anatase-structured TiO2, (001) film strained 50% of the way to the lattice of SrRuO3, space group I41/amd, the ideal anatase cell's axes a ≤ b | r2SCAN+rVV10 (remark: not checked against measurements) | lattice constant a: 3.842 Å | lattice constant b: 3.842 Å | lattice constant c: 9.300 Å | volume per formula unit: 34.32 Å³
gas-phase dissociation CoCl2(SMe2)⁺ → CoCl2 + Me2S⁺ | ωB97M-V//ωB97X-D3(BJ) (remark: not checked against measurements; a ground state's spin is unsure) | dissociation energy at 0 K: 0.43 eV
gas-phase ion-pair formation e⁻ + Zn(OH)(dmap) → Zn(OH)⁻ + dmap⁺ (rearranged) + e⁻, dmap: 1-dimethylamino-2-propoxo | ωB97M-V//ωB97X-D3(BJ) (remark: not checked against measurements) | thermochemical threshold energy at 0 K: 7.44 eV
amorphous TiO2 with 4.1 OH/nm², MoCl5 adsorbed on a full inhibitor layer of acetic acid (bound by AcOH + OH* → C2H3O2* + H2O; 4.1 per nm²), less one molecule per cell,, 1.46 nm² cell | r2SCAN+rVV10 (remark: one patch of a glass that a learned potential made) | shortest distance from the molecule's Cl to the surface's H: 2.35 Å | shortest distance from the molecule's Mo to the surface's O: 2.17 Å | height of the precursor's Mo above the undisturbed layer's top heavy atom: 1.4 Å | net Bader charge of the adsorbed molecule: -0.12 e
an isolated pair of neutral Au and Pb atoms, lowest electronic state found, spin-unrestricted | scalar-relativistic r2SCAN | expectation value of S² (1 Å apart): 0.75 | expectation value of S² (1.1 Å apart): 0.76 | expectation value of S² (1.2 Å apart): 0.76 | expectation value of S² (1.3 Å apart): 3.76 | expectation value of S² (1.4 Å apart): 3.76 | expectation value of S² (1.5 Å apart): 3.76
monoclinic hafnium dioxide, Sc replacing Hf, charge -1, no free-carrier scattering, 1e20 defects/cm³, 300 K, relaxation-time approximation | HSE06 (partly with r2SCAN force constants) + T-matrix and Boltzmann transport (remark: the same calculation in r2SCAN missed its lab check on dopants that give free carriers; the defect's scattering is probably a little low; the host's anharmonic force constants fit less well than usual) | phonon frequency (below which 50% of the heat is carried): 2.2 THz | phonon mean free path (below which 50% of the heat is carried): 43 nm
product complex of the gas-phase ligand exchange Cu(acac)2 + SiH2Cl2 → CuH(acac) + SiHCl2OC(CH3)(CHC(CH3)(O)), doublet; acac: acetylacetonate | r2SCAN-D4//ωB97X-D3(BJ) (remark: not checked against measurements) | enthalpy at 298 K relative to the separated reactants: -2.2 kJ/mol
reaction Ru(EtCp)2(g) + 7 N2H4(g) → Ru(s) + 14 HCN(g) + 16 H2(g) | r2SCAN+rVV10//rev-vdW-DF2 (remark: this method missed its lab check, putting depositions too far uphill) | electronic reaction energy: 20.00 eV | reaction free energy with each gas at 1 bar (200 °C): 0.70 eV | reaction free energy with each gas at 1 bar (300 °C): -2.40 eV | reaction free energy with each gas at 1 bar (400 °C): -5.54 eV
polar orthorhombic (Pca21) ZrO2 with Lu on 12.5% of the cation sites and Ta on 12.5% of the cation sites, stress-free, one quasi-random Zr24Lu4Ta4O64 cell | DFT (PBEsol) (remark: not checked against measurements) | Hill bulk modulus: 199 GPa | Hill shear modulus: 100 GPa
graphite(0001) slab, one impact of a neutral 14 eV Ar atom, incident at 45° from the normal, on a line that passes 1.42 Å from C at the top and 0.43 Å from C at the top, slab at 0 K, depths below the host's highest atom, negative above it | r2SCAN molecular dynamics (remark: one trajectory, not a mean) | distance from the projectile to its nearest atom (at 47.4 fs): 2.38 Å | distance from the projectile to its nearest atom (at 59.7 fs): 2.73 Å | distance from the projectile to its nearest atom (at 71.8 fs): 2.82 Å | distance from the projectile to its nearest atom (at 83.9 fs): 3.18 Å | distance from the projectile to its nearest atom (at 107.9 fs): 3.69 Å | distance from the projectile to its nearest atom (at 119.9 fs): 3.83 Å
4H-carborundum, carbon–silicon divacancy, 4H polytype, charge 0, spin 1, on the hexagonal site of Si and the quasi-cubic site of C, about Cs symmetry, nucleus: Si with 4 C at 1.83 to 1.91 Å, 1.83 Å from the atom with the most spin, mean of 2 alike, the 3rd highest in isotropic coupling's size of 3 such | r2SCAN on HSE06 geometries (remark: the ground state is unsure) | net spin on the atom (in its Voronoi cell): 0.009 electrons
SiGe (space group F-43m) doped with 7.3×10²⁰ cm⁻³ Tl occupying 3.12% of the Ge sublattice, ordered alloy, periodic array of neutral dopants, at the undoped r2SCAN lattice, no spin-orbit coupling | TASK on r2SCAN geometries (remark: not checked against measurements) | Fermi level below the valence band edge: 0.303 eV | Fermi level below the conduction band edge: 1.256 eV
V3S (I-42m), r2SCAN structure | r2SCAN + Boltzmann transport with a constant mean free path (remark: this method missed its lab check; the bands' parts of the mean Hall coefficient nearly cancel, so unequal scattering could change even its sign) | apparent carrier density from the size of the mean Hall coefficient at 295 K: 4.24 ×10²² cm⁻³ | Hall mobility at 295 K per nm of mean free path: 0.694 cm²/(V s)
amorphous InZnO_x (In/Zn = 5/1), O atom (bonded to 4 In at 2.17 to 2.28 Å), defect-free, quenched sample 1 | HSE06 on r2SCAN geometries (remark: such values missed their lab check; a learned potential made the glass) | quadrupole coupling C_Q of ¹⁷O: 3.13 MHz
Rh3Se8 (R-3), r2SCAN structure | PBEsol + Boltzmann transport with a constant relaxation time (remark: the same calculation in r2SCAN missed its lab check on Hall coefficients for a constant mean free path; so anisotropic that a polycrystal's value can lie far from the mean) | ordinary weak-field Hall coefficient at 295 K (negative if electron-like) (field along a): -4.99 ×10⁻¹⁰ m³/C | ordinary weak-field Hall coefficient at 295 K (negative if electron-like) (field along c): -11.9 ×10⁻¹⁰ m³/C | ordinary weak-field Hall coefficient at 295 K (negative if electron-like) (averaged over directions): -7.29 ×10⁻¹⁰ m³/C
Si-doped monoclinic HfO2 (P21/c) with 6.25% of cation sites substituted, clamped to the polar phase's (001) plane at +3% biaxial strain, in its own lowest orientation, one quasi-random Hf30Si2O64 cell | DFT (PBEsol) (remark: not checked against measurements) | mean static permittivity (at fixed strain): 18.2 | static permittivity normal to the film (at fixed strain, with its long axis in the film's plane and its twofold axis in the film's plane): 19.9 | mean optical permittivity: 4.84 | lowest principal static permittivity (at fixed strain): 15.8 | middle principal static permittivity (at fixed strain): 18.6 | highest principal static permittivity (at fixed strain): 20.1
the gas-phase dissociation Mo(EtCp) → Mo + EtCp | B2GP-PLYP-D3(BJ)//ωB97X-D3(BJ) (remark: not checked against measurements) | bond dissociation energy at 0 K: 2.41 eV
amorphous WO3 with 4.1 OH/nm² (model of the native oxide on W), reaction C2H5O* → C2H4 + O* + H* at a full inhibitor layer of ethanol (bound by EtOH + OH* → C2H5O* + H2O; 3.4 per nm²), 1.46 nm² cell | r2SCAN+rVV10 (remark: may be too low, as electrons probably enter the slab's coarsely sampled conduction band; one patch of a glass that a learned potential made) | length of the new H-O bond in the product: 0.97 Å
pristine molybdenum (110) substrate, intact adsorbed Ta(NMe2)5, coverage 0.89 per nm² | r2SCAN on r2SCAN+rVV10 geometries (remark: partly dissociated, with a bond stretched by over 18%; at best metastable, as a reacted form is lower) | work function with the adsorbate: 3.02 eV
PdTeI (P42/mmc), r2SCAN structure | hybrid DFT (HSE06) (remark: without dispersion, so weakly bound layers or chains may lie too far apart) | mean Fermi velocity: 10.7 ×10⁵ m/s
indium mononitride, Zn replacing In, charge -1, no free-carrier scattering, 1e20 defects/cm³ | HSE06 (partly with r2SCAN force constants) + T-matrix and Boltzmann transport (remark: the same calculation in r2SCAN missed its lab check on dopants that give free carriers; the defect's scattering is probably a little low) | mean phonon-defect scattering rate (0.5 THz): 0.0052 ns⁻¹ | mean phonon-defect scattering rate (1 THz): 0.088 ns⁻¹ | mean phonon-defect scattering rate (1.5 THz): 0.47 ns⁻¹ | mean phonon-defect scattering rate (2 THz): 1.6 ns⁻¹ | mean phonon-defect scattering rate (3 THz): 23 ns⁻¹ | mean phonon-defect scattering rate (4 THz): 24 ns⁻¹
bulk ZnO (P63mc), etch reaction ZnO(s) + 2 HCl(g) + 2 NMe3(g) → ZnCl2(NMe3)2(g) + H2O(g) | r2SCAN+rVV10 | overall reaction energy per atom removed: -2.11 eV
monoclinic (P21/c) Hf0.5Zr0.5O2 with Ba on 9.38% of the cation sites and compensating vacancies on 4.69% of the O sites, stress-free, one quasi-random Zr15Hf14Ba3O61 cell | r2SCAN+rVV10 | effective coordination number of O: 3.2 | mean bond length of O: 2.129 Å
COOH(ads) on Mo5Si3(110) with Si termination | rev-vdW-DF2 | shortest bond from adsorbate O to surface Mo: 2.17 Å | shortest bond from adsorbate C to surface Mo: 2.15 Å | longest O-C bond length within the adsorbate: 1.34 Å | O-H bond length within the adsorbate: 0.99 Å
Pca2_1 Hf0.5Zr0.5O2(001) ferroelectric capacitor with Ta(001) electrodes under short-circuit boundary conditions, 8 cation planes thick, ordered alloy, bcc Ta strained to fit the film, abrupt single-domain model, polarization counted from cubic fluorite | PBEsol with a finer k-mesh on r2SCAN+rVV10 geometries (remark: the same calculation in r2SCAN+rVV10 missed its lab check; includes any change in the interface's bonding) | change in the electron barrier on polarization switching (pointing away from the electrode minus toward it): 0.30 eV
elementary step CHNH2* + * → NH2* + CH* on Cu(111) | rev-vdW-DF2 (remark: this method missed its lab check) | activation barrier from the adsorbed reactant: 1.34 eV
amorphous InGaO_x (In/Ga = 1/5), O atom (bonded to 1 In and 2 Ga at 1.84 to 2.11 Å), defect-free, quenched sample 1 | LAK on r2SCAN geometries (remark: such values missed their lab check; a learned potential made the glass) | quadrupole coupling C_Q of ¹⁷O: 5.15 MHz
SrPd5 (P6/mmm), (0001) top surface, current along [11-20], single crystal with fully diffuse surfaces | r2SCAN + a Boltzmann size-effect model (remark: not checked against measurements; its bulk resistivity comes from a calculation that missed its lab check) | square-wire resistivity at 295 K (5 nm wide): 45.3 μΩ cm | square-wire resistivity at 295 K (10 nm wide): 33.6 μΩ cm | square-wire resistivity at 295 K (20 nm wide): 27.6 μΩ cm
atomic H adsorbed on α-quartz SiO2(0001) with 9.7 geminal silanols per nm², coverage 0.70 per nm² | r2SCAN+rVV10 | deformation energy of the surface: 0.00 eV | interaction energy of the deformed adsorbate and surface: -0.09 eV | nonlocal dispersion term of the adsorption energy: -0.04 eV | zero-point energy change on adsorption: 0.03 eV | highest harmonic wavenumber of the adsorbate: 215 cm-1
otherwise H-terminated Si(001)-(2×1), reaction PH3(g) → PH2* + H* (dissociative adsorption) at the two atoms of one dimer (bare Ge and bare Ge), 2.36 nm² cell | r2SCAN+rVV10 (remark: not checked against measurements) | adsorption energy before reaction (negative if bound): -0.98 eV | reaction energy (from the separated reactants to the product): -1.84 eV
*CHNCHC → *CCHNC + *H on the Co/Si-terminated CoSi(100) facet | RPBE//rev-vdW-DF2 (remark: not checked against measurements) | reaction energy (each species adsorbed separately): 0.32 eV
gallium mononitride, Ni interstitial, charge +1, spin 1/2, about Cs symmetry, nucleus: Ga with 4 N at 1.94 to 1.95 Å, 3.92 Å from the atom with the most spin, mean of 2 alike | PBEsol on HSE06 geometries | quadrupole coupling eQVzz/h of ⁶⁹Ga: 13.2 MHz | net spin on the atom (in its Voronoi cell): 0.011 electrons